{"compound": "ScAlTa2O8", "space_group": "P2", "method": "DFT-PBEsol", "electron effective mass m* [m_e]": 1.82}